First-principles data

compound; case; theory; remark; result
In-Ga-Zn oxide (amorphous, 1:1:2 metal atomic ratio); O atom (neighbours Ga at 1.84 Å (which has 4 O), Zn at 2.06 Å (5 O), Zn at 2.08 Å (5 O), Zn at 2.15 Å (4 O)), defect-free, melt-quenched sample 3, broadened by 1 eV, energy scale aligned to the experimental peak of ZnO; r2SCAN with half a core hole; "not checked against measurements; a learned potential made the glass"; "cross section at the 1st of 3 maxima in the O K-edge NEXAFS spectrum 1.17 Mb; oxygen K-edge photoabsorption cross section at peak 2 of 3 1.17 Mb; σ_peak (O K-edge XAS, peak 3 of 3) 0.88 Mb"
amorphous In-Zn-O with In:Zn = 1:3; "O atom (neighbours Zn at 1.96 Å (which has 4 O), In at 2.18 Å (6 O), In at 2.26 Å (6 O), In at 2.38 Å (6 O); 3.27 Å from the defect) at an O vacancy (charge 0; the missing O was bonded to 1 In and 3 Zn; nearest metals Zn at 1.8 Å, Zn at 1.8 Å, Zn at 1.8 Å, In at 2.2 Å and Zn at 3.1 Å), broadening = 1 eV, energy calibrated to expt. ZnO peak"; LAK with a full core hole on r2SCAN geometries; "not checked against measurements; a learned potential made the glass; includes a lasting rearrangement of the glass"; "cross section at the 1st of 2 maxima in the O K-edge NEXAFS spectrum 0.80 Mb; oxygen K-edge photoabsorption cross section at peak 2 of 2 0.89 Mb"
In-Ga-Zn oxide (amorphous, 4:2:3 metal atomic ratio); "O atom (neighbours Ga at 1.89 Å (which has 4 O), Ga at 2.11 Å (5 O), In at 2.16 Å (5 O), Zn at 2.17 Å (4 O); 1.68 Å from the defect) at an O vacancy (charge +2; the missing O was bonded to 1 In, 1 Ga and 1 Zn; nearest metals Zn at 2.0 Å, Ga at 2.5 Å, In at 2.5 Å, Zn at 3.2 Å and Ga at 3.6 Å), broadening = 1 eV, energy calibrated to expt. ZnO peak"; r2SCAN with half a core hole; "not checked against measurements; a learned potential made the glass"; "cross section at the 1st of 3 maxima in the O K-edge NEXAFS spectrum 1.53 Mb; oxygen K-edge photoabsorption cross section at peak 2 of 3 1.17 Mb; σ_peak (O K-edge XAS, peak 3 of 3) 0.45 Mb"
In-Ga-Zn oxide (amorphous, 4:1:1 metal atomic ratio); O atom (neighbours In at 2.00 Å (which has 5 O), In at 2.06 Å (6 O), In at 2.19 Å (5 O)), defect-free, melt-quenched sample 3, broadened by 1 eV, energy scale aligned to the experimental peak of ZnO; LAK with a full core hole on r2SCAN geometries; "not checked against measurements; a learned potential made the glass"; "cross section at the 1st of 5 maxima in the O K-edge NEXAFS spectrum 0.88 Mb; oxygen K-edge photoabsorption cross section at peak 2 of 5 0.63 Mb; σ_peak (O K-edge XAS, peak 3 of 5) 0.60 Mb; O K-edge NEXAFS peak height (absolute cross section, 4th of 5 peaks) 0.55 Mb; O K-edge NEXAFS peak height (absolute cross section, 5th of 5 peaks) 0.38 Mb"
In-Ga-Zn oxide (amorphous, 3:1:2 metal atomic ratio); O atom (neighbours In at 2.11 Å (which has 6 O), In at 2.17 Å (6 O), In at 2.19 Å (5 O), Zn at 2.23 Å (5 O)), defect-free, melt-quenched sample 3, broadened by 1 eV, energy scale aligned to the experimental peak of ZnO; r2SCAN with half a core hole; "not checked against measurements; a learned potential made the glass"; "cross section at the 1st of 4 maxima in the O K-edge NEXAFS spectrum 0.92 Mb; oxygen K-edge photoabsorption cross section at peak 2 of 4 0.81 Mb; σ_peak (O K-edge XAS, peak 3 of 4) 0.93 Mb; O K-edge NEXAFS peak height (absolute cross section, 4th of 4 peaks) 1.08 Mb"
non-crystalline InGaZnO4; "O atom (neighbours Ga at 1.85 Å (which has 4 O), Ga at 1.89 Å (4 O), In at 2.15 Å (6 O); 2.51 Å from the defect) at an O vacancy (charge +2; the missing O was bonded to 2 Ga and 1 Zn; nearest metals Zn at 1.6 Å, Ga at 2.3 Å, Ga at 2.3 Å, Ga at 2.6 Å and Ga at 3.2 Å), broadening = 1 eV, energy calibrated to expt. ZnO peak"; r2SCAN with half a core hole; "not checked against measurements; a learned potential made the glass"; "cross section at the 1st of 2 maxima in the O K-edge NEXAFS spectrum 1.44 Mb; oxygen K-edge photoabsorption cross section at peak 2 of 2 0.84 Mb"
In-Ga-Zn oxide (amorphous, 1:3:2 metal atomic ratio); mean spectrum of 8 random O atoms, defect-free, melt-quenched sample 3, broadened by 1 eV, energy scale aligned to the experimental peak of ZnO; r2SCAN with half a core hole; "not checked against measurements; a learned potential made the glass"; "cross section at the 1st of 3 maxima in the O K-edge NEXAFS spectrum 0.99 Mb; oxygen K-edge photoabsorption cross section at peak 2 of 3 0.90 Mb; σ_peak (O K-edge XAS, peak 3 of 3) 0.85 Mb"
In-Ga-Zn oxide (amorphous, 2:1:2 metal atomic ratio); "O atom (of a hydroxyl; neighbours Ga at 1.88 Å (which has 4 O), Zn at 2.03 Å (4 O), Zn at 2.14 Å (6 O); H at 1.020 Å; 1.02 Å from the defect) at interstitial H (charge +1; as a hydroxyl; nearest metals Ga at 2.3 Å, Ga at 2.3 Å, Zn at 2.7 Å, In at 2.8 Å and Zn at 3.0 Å), broadening = 1 eV, energy calibrated to expt. ZnO peak"; LAK with a full core hole on r2SCAN geometries; "not checked against measurements; a learned potential made the glass"; "cross section at the 1st of 3 maxima in the O K-edge NEXAFS spectrum 1.36 Mb; oxygen K-edge photoabsorption cross section at peak 2 of 3 1.77 Mb; σ_peak (O K-edge XAS, peak 3 of 3) 0.44 Mb"
In-Ga-Zn oxide (amorphous, 1:2:1 metal atomic ratio); "O atom (neighbours Ga at 1.85 Å (which has 4 O), Ga at 1.87 Å (4 O), Zn at 1.99 Å (3 O); 2.55 Å from the defect) at an O vacancy (charge 0; the missing O was bonded to 1 In, 2 Ga and 1 Zn; nearest metals In at 1.4 Å, Ga at 1.8 Å, Zn at 2.5 Å, Ga at 2.5 Å and Ga at 3.5 Å), broadening = 1 eV, energy calibrated to expt. ZnO peak"; r2SCAN with half a core hole; "not checked against measurements; a learned potential made the glass"; "cross section at the 1st of 2 maxima in the O K-edge NEXAFS spectrum 1.22 Mb; oxygen K-edge photoabsorption cross section at peak 2 of 2 0.63 Mb"
In-Ga-Zn oxide (amorphous, 2:2:1 metal atomic ratio); mean spectrum of 8 random O atoms, defect-free, melt-quenched sample 1, broadened by 1 eV, energy scale aligned to the experimental peak of ZnO; LAK with a full core hole on r2SCAN geometries; "not checked against measurements; a learned potential made the glass"; "cross section at the 1st of 2 maxima in the O K-edge NEXAFS spectrum 0.96 Mb; oxygen K-edge photoabsorption cross section at peak 2 of 2 0.86 Mb"
In-Ga-Zn oxide (amorphous, 5:1:6 metal atomic ratio); "O atom (neighbours Ga at 1.86 Å (which has 4 O), Zn at 1.96 Å (4 O), In at 2.15 Å (5 O), Zn at 2.29 Å (4 O); 2.83 Å from the defect) at an O vacancy (charge +2; the missing O was bonded to 1 In, 1 Ga and 2 Zn; nearest metals In at 2.2 Å, Zn at 2.6 Å, Zn at 2.8 Å, Ga at 2.9 Å and Zn at 3.0 Å), broadening = 1 eV, energy calibrated to expt. ZnO peak"; LAK with a full core hole on r2SCAN geometries; "not checked against measurements; a learned potential made the glass; the structure isn't a minimum in HSE06"; "cross section at the 1st of 4 maxima in the O K-edge NEXAFS spectrum 0.93 Mb; oxygen K-edge photoabsorption cross section at peak 2 of 4 0.99 Mb; σ_peak (O K-edge XAS, peak 3 of 4) 0.44 Mb; O K-edge NEXAFS peak height (absolute cross section, 4th of 4 peaks) 0.30 Mb"
amorphous In-Ga-O with In:Ga = 1:1; "O atom (neighbours Ga at 1.86 Å (which has 4 O), Ga at 1.90 Å (4 O), Ga at 1.92 Å (4 O); 2.61 Å from the defect) at an O vacancy (charge 0; the missing O was bonded to 2 In and 1 Ga; nearest metals In at 1.6 Å, In at 1.8 Å, Ga at 2.2 Å, Ga at 3.6 Å and Ga at 3.7 Å), broadening = 1 eV, energy calibrated to expt. ZnO peak"; LAK with a full core hole on r2SCAN geometries; "not checked against measurements; a learned potential made the glass"; σ_peak of the O K-edge absorption (single peak) 1.43 Mb
non-crystalline Ga2O3; "O atom (neighbours Ga at 1.85 Å (which has 4 O), Ga at 1.88 Å (4 O), Ga at 1.92 Å (4 O); 2.38 Å from the defect) at an O vacancy (charge +2; the missing O was bonded to 3 Ga; nearest metals Ga at 2.4 Å, Ga at 2.4 Å, Ga at 3.0 Å, Ga at 3.2 Å and Ga at 3.5 Å), broadening = 1 eV, energy calibrated to expt. ZnO peak"; r2SCAN with a full core hole; "not checked against measurements; a learned potential made the glass; includes a lasting rearrangement of the glass"; "cross section at the 1st of 3 maxima in the O K-edge NEXAFS spectrum 1.35 Mb; oxygen K-edge photoabsorption cross section at peak 2 of 3 0.89 Mb; σ_peak (O K-edge XAS, peak 3 of 3) 0.41 Mb"
amorphous In-Zn-O with In:Zn = 1:1; O atom (neighbours Zn at 1.92 Å (which has 4 O), Zn at 1.92 Å (4 O), In at 2.24 Å (5 O), In at 2.44 Å (6 O)), defect-free, melt-quenched sample 2, broadened by 1 eV, energy scale aligned to the experimental peak of ZnO; r2SCAN with a full core hole; "not checked against measurements; a learned potential made the glass"; "cross section at the 1st of 3 maxima in the O K-edge NEXAFS spectrum 0.95 Mb; oxygen K-edge photoabsorption cross section at peak 2 of 3 1.01 Mb; σ_peak (O K-edge XAS, peak 3 of 3) 0.45 Mb"
In-Ga-Zn oxide (amorphous, 1:3:6 metal atomic ratio); "O atom (neighbours Ga at 1.84 Å (which has 4 O), Zn at 1.89 Å (3 O), In at 2.06 Å (5 O); 2.56 Å from the defect) at an O vacancy (charge +2; the missing O was bonded to 1 In and 3 Zn; nearest metals Zn at 2.2 Å, In at 2.4 Å, Zn at 2.8 Å, Ga at 3.0 Å and Zn at 3.0 Å), broadening = 1 eV, energy calibrated to expt. ZnO peak"; r2SCAN with half a core hole; "not checked against measurements; a learned potential made the glass"; "cross section at the 1st of 4 maxima in the O K-edge NEXAFS spectrum 1.02 Mb; oxygen K-edge photoabsorption cross section at peak 2 of 4 1.12 Mb; σ_peak (O K-edge XAS, peak 3 of 4) 0.72 Mb; O K-edge NEXAFS peak height (absolute cross section, 4th of 4 peaks) 0.63 Mb"
non-crystalline In2O3; O atom (neighbours In at 2.15 Å (which has 5 O), In at 2.15 Å (5 O), In at 2.18 Å (5 O), In at 2.41 Å (5 O)), defect-free, melt-quenched sample 2, broadened by 1 eV, energy scale aligned to the experimental peak of ZnO; LAK with a full core hole on r2SCAN geometries; "not checked against measurements; a learned potential made the glass"; "cross section at the 1st of 3 maxima in the O K-edge NEXAFS spectrum 1.21 Mb; oxygen K-edge photoabsorption cross section at peak 2 of 3 0.63 Mb; σ_peak (O K-edge XAS, peak 3 of 3) 0.50 Mb"
amorphous In-Ga-Zn oxide (In:Ga:Zn = 2:1:1); O atom (neighbours Ga at 1.92 Å (which has 5 O), In at 2.08 Å (6 O), In at 2.11 Å (6 O)), defect-free, quenched sample 4, 1 eV broadening, energy scale calibrated to ZnO's measured peak; LAK with a full core hole on r2SCAN geometries; "not checked against measurements; a learned potential made the glass"; "cross section at the 1st of 4 maxima in the O K-edge NEXAFS spectrum 0.86 Mb; oxygen K-edge photoabsorption cross section at peak 2 of 4 0.77 Mb; σ_peak (O K-edge XAS, peak 3 of 4) 0.75 Mb; O K-edge NEXAFS peak height (absolute cross section, 4th of 4 peaks) 0.47 Mb"
In-Ga-Zn oxide (amorphous, 1:1:4 metal atomic ratio); O atom (neighbours Zn at 1.96 Å (which has 4 O), In at 2.06 Å (5 O), Zn at 2.07 Å (5 O), Zn at 2.24 Å (5 O)), defect-free, melt-quenched sample 3, broadened by 1 eV, energy scale aligned to the experimental peak of ZnO; r2SCAN with a full core hole; "not checked against measurements; a learned potential made the glass"; "cross section at the 1st of 2 maxima in the O K-edge NEXAFS spectrum 1.08 Mb; oxygen K-edge photoabsorption cross section at peak 2 of 2 0.70 Mb"
amorphous In-Ga-O with In:Ga = 3:1; "O atom (of a hydroxyl; neighbours In at 2.12 Å (which has 5 O), In at 2.28 Å (6 O), In at 2.30 Å (6 O); H at 0.987 Å; 0.99 Å from the defect) at interstitial H (charge +1; as a hydroxyl; nearest metals In at 2.4 Å, Ga at 2.7 Å, In at 2.7 Å, In at 2.8 Å and In at 2.9 Å), broadening = 1 eV, energy calibrated to expt. ZnO peak"; LAK with a full core hole on r2SCAN geometries; "not checked against measurements; a learned potential made the glass"; "cross section at the 1st of 2 maxima in the O K-edge NEXAFS spectrum 1.23 Mb; oxygen K-edge photoabsorption cross section at peak 2 of 2 0.75 Mb"
amorphous In-Ga-Zn oxide (In:Ga:Zn = 3:1:1); "O atom (neighbours Ga at 1.87 Å (which has 4 O), In at 2.20 Å (5 O), In at 2.26 Å (3 O), In at 2.43 Å (6 O); 3.08 Å from the defect) at an O vacancy (charge 0; the missing O was bonded to 2 In and 1 Zn; nearest metals In at 1.3 Å, In at 2.2 Å, Zn at 2.8 Å, Ga at 3.2 Å and In at 3.5 Å), 1 eV broadening, energy scale calibrated to ZnO's measured peak"; r2SCAN with half a core hole; "not checked against measurements; a learned potential made the glass; includes a lasting rearrangement of the glass"; "cross section at the 1st of 3 maxima in the O K-edge NEXAFS spectrum 1.11 Mb; oxygen K-edge photoabsorption cross section at peak 2 of 3 1.15 Mb; σ_peak (O K-edge XAS, peak 3 of 3) 0.57 Mb"